Simulation summary

crystal; case; functional; remark; result
4H-carborundum; (B(Si)–Ge(Si)) defect complex, 4H polytype, charge 0, spin 1/2, on the hexagonal site of Si and the hexagonal site of Si, about C1 symmetry, nucleus: C with 4 Si at 1.88 to 1.89 Å, 2.96 Å from the atom with the most spin; r²SCAN on HSE06 geometries; in a test radical the isotropic part was over 25% off the all-electron value; "A_iso(¹³C) 15.5 MHz; ¹³C anisotropic hyperfine parameter b (A∥ = a + 2b) 5.03 MHz"
diamond (carbon); substitutional vanadium atom, charge -1, spin 1, about Td symmetry, nucleus: C with 4 C at 1.53 to 1.55 Å, 4.38 Å from the atom with the most spin, mean of 12 alike; PBEsol on HSE06 geometries; -; "A_iso(¹³C) 1.63 MHz; ¹³C anisotropic hyperfine parameter b (A∥ = a + 2b) 0.22 MHz; atomic spin population (Voronoi partitioning) 0.001 electrons"